Calculated properties

Q: What does DFT-r2SCAN give for a (001)-oriented Fe$_{5}$Co surface in Cmmm?
A: The E$_{surf}$ is 2.63 J/m².